Simulation summary

| Formula | Symmetry | Case | Method | E_surf [J/m^2] |
|---|---|---|---|---|
| Lu2WO6 | P2/c | (21-1) surface | DFT (r2SCAN) | 1.07 |
| Ti5PS4 | P-6m2 | (20-25) facet | DFT (PBEsol) | 1.81 |
| BPH4 | Pmn21 | (010) facet, another cut | r²SCAN+rVV10 | 0.11 |
| NbSbF10 | P-1 | (01-4) facet | r²SCAN+rVV10 | 0.15 |